Computed values

When Sn2GeSe3 in No. 156 is calculated with r2SCAN+rVV10, the magnetic moment per atom is 0.00 Bohr magnetons per atom.
When ZnF3 in No. 140 is calculated with PBEsol, the magnetic moment per atom is 0.00 Bohr magnetons per atom.
When lead hydroxychloride in No. 186 is calculated with r2SCAN, the magnetic moment per atom is 0.00 Bohr magnetons per atom.
When Pt2AgH in No. 156 is calculated with r2SCAN, the magnetic moment per atom is 0.00 Bohr magnetons per atom.
When KAg3Se2 in No. 164 is calculated with r2SCAN, the magnetic moment per atom is 0.00 Bohr magnetons per atom.
We ran PBEsol on KAlSi2O6 in No. 4 and found that its magnetic moment per atom is 0.00 Bohr magnetons per atom.
We ran r2SCAN on ScTi2N2 in No. 71 and found that its magnetic moment per atom is 0.00 Bohr magnetons per atom.
When NpSbO6 in R-3 is calculated with PBEsol, the magnetic moment per atom is 0.00 Bohr magnetons per atom.
When Ba2YAuPb2 in No. 115 is calculated with PBE, the magnetic moment per atom is 0.00 Bohr magnetons per atom.
When SrPt3Sb in No. 107 is calculated with r2SCAN, the magnetic moment per atom is 0.00 Bohr magnetons per atom.
When Sr2CoMoO6 in No. 2 is calculated with r2SCAN+U, the magnetic moment per atom is 0.00 Bohr magnetons per atom.
We ran r2SCAN+rVV10 on Ti2AlC MAX phase and found that its magnetic moment per atom is 0.00 Bohr magnetons per atom.
We ran r2SCAN+rVV10 on Ba2SiP4 in I-42d and found that its magnetic moment per atom is 0.00 Bohr magnetons per atom.
When SrAs in P-62m is calculated with r2SCAN+rVV10, the magnetic moment per atom is 0.00 Bohr magnetons per atom.
When AgLa2O4 in No. 139 is calculated with r2SCAN, the magnetic moment per atom is 0.00 Bohr magnetons per atom.
We ran LDA on BaZn2WN4 in I-42m and found that its magnetic moment per atom is 0.00 Bohr magnetons per atom.
When Sr5In3 in No. 140 is calculated with r2SCAN+rVV10, the magnetic moment per atom is 0.00 Bohr magnetons per atom.
We ran r2SCAN+rVV10 on KNaCd2P2 in Pmma and found that its magnetic moment per atom is 0.00 Bohr magnetons per atom.
When Cs2(NH2)F in No. 8 is calculated with r2SCAN+rVV10, the magnetic moment per atom is 0.00 Bohr magnetons per atom.
When Li8NS in Pm-3m is calculated with r2SCAN (remark: the magnetic order is undecided), the magnetic moment per atom is 0.19 Bohr magnetons per atom.
We ran r2SCAN+rVV10 on Pb2PoSe in No. 227 and found that its magnetic moment per atom is 0.00 Bohr magnetons per atom.
We ran PBEsol on Ca2Mg4Zn5 in No. 72 and found that its magnetic moment per atom is 0.00 Bohr magnetons per atom.
We ran vdW-DF-cx on YBiTe2 in No. 63 and found that its magnetic moment per atom is 0.00 Bohr magnetons per atom.
We ran r2SCAN on TcBeGa2 in I4/mmm and found that its magnetic moment per atom is 0.00 Bohr magnetons per atom.